DFT results

NbWIr2O8 in Pm | PBEsol | mean distance from the Ir site to its 6 nearest neighbours: 1.995 Å